Calculated properties

Calculations on the gas-phase reaction HfCl4(NH2Me) → HfCl4 + MeNH2 with a collision-limit estimate on PBE0-D3(BJ) (remark: not checked against measurements) yield a log10 of an upper bound on the high-pressure rate constant in s⁻¹ (200 °C) of 6.2, a log10 of an upper bound on the high-pressure rate constant in s⁻¹ (300 °C) of 8.2 and a log10 of an upper bound on the high-pressure rate constant in s⁻¹ (400 °C) of 9.6. Calculations on the gas-phase reaction Cu(hfac)(vtms) → Cu(vtms) + hfac (hfac: hexafluoroacetylacetonato, vtms: vinyltrimethylsilane) with a collision-limit estimate on ωB97M(2)//PBE0-D3(BJ) (remark: not checked against measurements) yield a log10 of an upper bound on the high-pressure rate constant in s⁻¹ (200 °C) of -35.5, a log10 of an upper bound on the high-pressure rate constant in s⁻¹ (300 °C) of -25.5 and a log10 of an upper bound on the high-pressure rate constant in s⁻¹ (400 °C) of -18.5. Calculations on the gas-phase reaction Ag(NMe2) → Ag + NMe2 with a collision-limit estimate on PBE0-D3(BJ) (remark: not checked against measurements) yield a log10 of an upper bound on the high-pressure rate constant in s⁻¹ (200 °C) of 5.4, a log10 of an upper bound on the high-pressure rate constant in s⁻¹ (300 °C) of 7.2 and a log10 of an upper bound on the high-pressure rate constant in s⁻¹ (400 °C) of 8.6. Calculations on the gas-phase reaction W(iPr)Cl5 → WCl5 + iPr with a collision-limit estimate on ωB97M(2)//PBE0-D3(BJ) (remark: not checked against measurements; spin-orbit coupling is treated only roughly) yield a log10 of an upper bound on the high-pressure rate constant in s⁻¹ (200 °C) of 9.5, a log10 of an upper bound on the high-pressure rate constant in s⁻¹ (300 °C) of 11.2 and a log10 of an upper bound on the high-pressure rate constant in s⁻¹ (400 °C) of 12.4. Calculations on the gas-phase reaction HfH(OMe)3 → Hf(OMe)3 + H with a collision-limit estimate on CCSD(T)//PBE0-D3(BJ) (remark: not checked against measurements) yield a log10 of an upper bound on the high-pressure rate constant in s⁻¹ (200 °C) of -18.5, a log10 of an upper bound on the high-pressure rate constant in s⁻¹ (300 °C) of -12.0 and a log10 of an upper bound on the high-pressure rate constant in s⁻¹ (400 °C) of -7.5. With a collision-limit estimate on PBE0-D3(BJ), we obtain for the gas-phase reaction [TaF5]2 → 2 TaF5 (remark: not checked against measurements) a log10 of an upper bound on the high-pressure rate constant in s⁻¹ (200 °C) of 9.1, a log10 of an upper bound on the high-pressure rate constant in s⁻¹ (300 °C) of 10.7 and a log10 of an upper bound on the high-pressure rate constant in s⁻¹ (400 °C) of 11.9. With a collision-limit estimate on CCSD(T)//PBE0-D3(BJ), we obtain for the gas-phase reaction NbCl5(PH3) → NbCl5 + PH3 (remark: not checked against measurements; at the collision or kT/h limit) a log10 of an upper bound on the high-pressure rate constant in s⁻¹ (400 °C) of 13.1. Calculations on the gas-phase reaction P(NEtMe)3 → P(NEtMe)2 + NEtMe with a collision-limit estimate on ωB97M-V//PBE0-D3(BJ) (remark: not checked against measurements) yield a log10 of an upper bound on the high-pressure rate constant in s⁻¹ (200 °C) of -10.7, a log10 of an upper bound on the high-pressure rate constant in s⁻¹ (300 °C) of -5.1 and a log10 of an upper bound on the high-pressure rate constant in s⁻¹ (400 °C) of -1.3. With a collision-limit estimate on ωB97M(2)//PBE0-D3(BJ), we obtain for the gas-phase reaction Te(NMe2)2 → Te(NMe2) + NMe2 (remark: not checked against measurements) a log10 of an upper bound on the high-pressure rate constant in s⁻¹ (200 °C) of -0.3, a log10 of an upper bound on the high-pressure rate constant in s⁻¹ (300 °C) of 3.2 and a log10 of an upper bound on the high-pressure rate constant in s⁻¹ (400 °C) of 5.7. With a collision-limit estimate on CCSD(T)//PBE0-D3(BJ), we obtain for the gas-phase reaction W(CO)5(PH3) → W(CO)4(PH3) + CO (remark: not checked against measurements) a log10 of an upper bound on the high-pressure rate constant in s⁻¹ (200 °C) of -1.5, a log10 of an upper bound on the high-pressure rate constant in s⁻¹ (300 °C) of 2.1 and a log10 of an upper bound on the high-pressure rate constant in s⁻¹ (400 °C) of 4.6. With a collision-limit estimate on PBE0-D3(BJ), we obtain for the gas-phase reaction HfCl2(NH2)2 → HfCl(NH2)2 + Cl (remark: not checked against measurements) a log10 of an upper bound on the high-pressure rate constant in s⁻¹ (200 °C) of -39.7, a log10 of an upper bound on the high-pressure rate constant in s⁻¹ (300 °C) of -29.9 and a log10 of an upper bound on the high-pressure rate constant in s⁻¹ (400 °C) of -23.0. With a collision-limit estimate on ωB97M(2)//PBE0-D3(BJ), we obtain for the gas-phase reaction [AlH2(OH)]2 → 2 AlH2(OH) (remark: not checked against measurements) a log10 of an upper bound on the high-pressure rate constant in s⁻¹ (200 °C) of -6.0, a log10 of an upper bound on the high-pressure rate constant in s⁻¹ (300 °C) of -1.7 and a log10 of an upper bound on the high-pressure rate constant in s⁻¹ (400 °C) of 1.3. With a collision-limit estimate on ωB97M-V//PBE0-D3(BJ), we obtain for the gas-phase reaction GaMe2(NCO) → GaMe2 + NCO (remark: not checked against measurements) a log10 of an upper bound on the high-pressure rate constant in s⁻¹ (200 °C) of -31.7, a log10 of an upper bound on the high-pressure rate constant in s⁻¹ (300 °C) of -22.9 and a log10 of an upper bound on the high-pressure rate constant in s⁻¹ (400 °C) of -16.8. Calculations on the gas-phase reaction GaF3(PMe3) → GaF3 + PMe3 with a collision-limit estimate on CCSD(T)//PBE0-D3(BJ) (remark: not checked against measurements) yield a log10 of an upper bound on the high-pressure rate constant in s⁻¹ (200 °C) of 0.3, a log10 of an upper bound on the high-pressure rate constant in s⁻¹ (300 °C) of 3.3 and a log10 of an upper bound on the high-pressure rate constant in s⁻¹ (400 °C) of 5.5. With a collision-limit estimate on ωB97M(2)//PBE0-D3(BJ), we obtain for the gas-phase reaction Zn(acac)2(PMe3) → Zn(acac)2 + PMe3 (acac: acetylacetonato) (remark: not checked against measurements) a log10 of an upper bound on the high-pressure rate constant in s⁻¹ (200 °C) of 12.6. With a collision-limit estimate on ωB97M(2)//PBE0-D3(BJ), we obtain for the gas-phase reaction [AlMe2(SH)]2 → 2 AlMe2(SH) (remark: not checked against measurements) a log10 of an upper bound on the high-pressure rate constant in s⁻¹ (200 °C) of 3.5, a log10 of an upper bound on the high-pressure rate constant in s⁻¹ (300 °C) of 6.4 and a log10 of an upper bound on the high-pressure rate constant in s⁻¹ (400 °C) of 8.4. With a collision-limit estimate on r²SCAN-D4//PBE0-D3(BJ), we obtain for the gas-phase reaction Re(CF3)(CO)5 → Re(CO)5 + CF3 (remark: not checked against measurements) a log10 of an upper bound on the high-pressure rate constant in s⁻¹ (200 °C) of -8.8, a log10 of an upper bound on the high-pressure rate constant in s⁻¹ (300 °C) of -4.0 and a log10 of an upper bound on the high-pressure rate constant in s⁻¹ (400 °C) of -0.6. Calculations on the gas-phase reaction SiMe2(OH)2 → SiMe(OH)2 + Me with a collision-limit estimate on ωB97M(2)//PBE0-D3(BJ) (remark: not checked against measurements) yield a log10 of an upper bound on the high-pressure rate constant in s⁻¹ (200 °C) of -25.5, a log10 of an upper bound on the high-pressure rate constant in s⁻¹ (300 °C) of -17.8 and a log10 of an upper bound on the high-pressure rate constant in s⁻¹ (400 °C) of -12.4. Calculations on the gas-phase reaction SbCl2(OH) → SbCl2 + OH with a collision-limit estimate on PBE0-D3(BJ) (remark: not checked against measurements) yield a log10 of an upper bound on the high-pressure rate constant in s⁻¹ (200 °C) of -20.2, a log10 of an upper bound on the high-pressure rate constant in s⁻¹ (300 °C) of -13.6 and a log10 of an upper bound on the high-pressure rate constant in s⁻¹ (400 °C) of -9.0. With a collision-limit estimate on CCSD(T)//PBE0-D3(BJ), we obtain for the gas-phase reaction NbBr2 → NbBr + Br (remark: not checked against measurements) a log10 of an upper bound on the high-pressure rate constant in s⁻¹ (200 °C) of -32.2, a log10 of an upper bound on the high-pressure rate constant in s⁻¹ (300 °C) of -23.8 and a log10 of an upper bound on the high-pressure rate constant in s⁻¹ (400 °C) of -17.9. With a collision-limit estimate on r²SCAN-D4//PBE0-D3(BJ), we obtain for the gas-phase reaction HfF4(OH2) → HfF4 + H2O (remark: not checked against measurements) a log10 of an upper bound on the high-pressure rate constant in s⁻¹ (200 °C) of 8.2, a log10 of an upper bound on the high-pressure rate constant in s⁻¹ (300 °C) of 9.5 and a log10 of an upper bound on the high-pressure rate constant in s⁻¹ (400 °C) of 10.4. Calculations on the gas-phase reaction InCl2Br → InCl2 + Br with a collision-limit estimate on r²SCAN-D4//PBE0-D3(BJ) (remark: not checked against measurements) yield a log10 of an upper bound on the high-pressure rate constant in s⁻¹ (200 °C) of -17.0, a log10 of an upper bound on the high-pressure rate constant in s⁻¹ (300 °C) of -11.1 and a log10 of an upper bound on the high-pressure rate constant in s⁻¹ (400 °C) of -7.0. With a collision-limit estimate on r²SCAN-D4//PBE0-D3(BJ), we obtain for the gas-phase reaction MnCp(CO)2(NH3) → MnCp(CO)(NH3) + CO (remark: not checked against measurements; a ground state's spin is unsure) a log10 of an upper bound on the high-pressure rate constant in s⁻¹ (200 °C) of -3.0, a log10 of an upper bound on the high-pressure rate constant in s⁻¹ (300 °C) of 0.9 and a log10 of an upper bound on the high-pressure rate constant in s⁻¹ (400 °C) of 3.6. Calculations on the gas-phase reaction Zr(NMe2)3(OEt) → Zr(NMe2)3 + OEt with a collision-limit estimate on ωB97M-V//PBE0-D3(BJ) (remark: not checked against measurements) yield a log10 of an upper bound on the high-pressure rate constant in s⁻¹ (200 °C) of -34.3, a log10 of an upper bound on the high-pressure rate constant in s⁻¹ (300 °C) of -24.9 and a log10 of an upper bound on the high-pressure rate constant in s⁻¹ (400 °C) of -18.4. Calculations on the gas-phase reaction InMe3(NMe3) → InMe3 + NMe3 with a collision-limit estimate on ωB97M(2)//PBE0-D3(BJ) (remark: not checked against measurements) yield a log10 of an upper bound on the high-pressure rate constant in s⁻¹ (200 °C) of 9.2, a log10 of an upper bound on the high-pressure rate constant in s⁻¹ (300 °C) of 10.7 and a log10 of an upper bound on the high-pressure rate constant in s⁻¹ (400 °C) of 11.8. With a collision-limit estimate on ωB97M(2)//PBE0-D3(BJ), we obtain for the gas-phase reaction ReCp(vtms)(CO)2 → ReCp(CO)2 + SiMe3(vinyl) (vtms: vinyltrimethylsilane) (remark: not checked against measurements) a log10 of an upper bound on the high-pressure rate constant in s⁻¹ (200 °C) of -6.2, a log10 of an upper bound on the high-pressure rate constant in s⁻¹ (300 °C) of -1.6 and a log10 of an upper bound on the high-pressure rate constant in s⁻¹ (400 °C) of 1.7. Calculations on the gas-phase reaction [InH3]2 → 2 InH3 with a collision-limit estimate on ωB97M(2)//PBE0-D3(BJ) (remark: not checked against measurements) yield a log10 of an upper bound on the high-pressure rate constant in s⁻¹ (200 °C) of 5.7, a log10 of an upper bound on the high-pressure rate constant in s⁻¹ (300 °C) of 7.6 and a log10 of an upper bound on the high-pressure rate constant in s⁻¹ (400 °C) of 8.8. With a collision-limit estimate on ωB97M(2)//PBE0-D3(BJ), we obtain for the gas-phase reaction Hf(NHtBu)(NMe2)3 → Hf(NMe2)3 + NHtBu (remark: not checked against measurements) a log10 of an upper bound on the high-pressure rate constant in s⁻¹ (200 °C) of -27.6, a log10 of an upper bound on the high-pressure rate constant in s⁻¹ (300 °C) of -19.2 and a log10 of an upper bound on the high-pressure rate constant in s⁻¹ (400 °C) of -13.4. Calculations on the gas-phase reaction InH2F → InHF + H with a collision-limit estimate on CCSD(T)//PBE0-D3(BJ) (remark: not checked against measurements) yield a log10 of an upper bound on the high-pressure rate constant in s⁻¹ (200 °C) of -15.3, a log10 of an upper bound on the high-pressure rate constant in s⁻¹ (300 °C) of -9.7 and a log10 of an upper bound on the high-pressure rate constant in s⁻¹ (400 °C) of -5.8. With a collision-limit estimate on ωB97M(2)//PBE0-D3(BJ), we obtain for the gas-phase reaction SnMe2(NH2)2 → SnMe2(NH2) + NH2 (remark: not checked against measurements) a log10 of an upper bound on the high-pressure rate constant in s⁻¹ (200 °C) of -17.2, a log10 of an upper bound on the high-pressure rate constant in s⁻¹ (300 °C) of -11.0 and a log10 of an upper bound on the high-pressure rate constant in s⁻¹ (400 °C) of -6.7. Calculations on the gas-phase reaction Co(dmae)2 → Co(dmae) + dmae (dmae: 2-dimethylaminoethoxo) with a collision-limit estimate on r²SCAN-D4//PBE0-D3(BJ) (remark: not checked against measurements) yield a log10 of an upper bound on the high-pressure rate constant in s⁻¹ (200 °C) of -28.5, a log10 of an upper bound on the high-pressure rate constant in s⁻¹ (300 °C) of -19.6 and a log10 of an upper bound on the high-pressure rate constant in s⁻¹ (400 °C) of -13.4. Calculations on the gas-phase reaction InMe2Cl → InMeCl + Me with a collision-limit estimate on ωB97M(2)//PBE0-D3(BJ) (remark: not checked against measurements) yield a log10 of an upper bound on the high-pressure rate constant in s⁻¹ (200 °C) of -11.2, a log10 of an upper bound on the high-pressure rate constant in s⁻¹ (300 °C) of -6.0 and a log10 of an upper bound on the high-pressure rate constant in s⁻¹ (400 °C) of -2.4.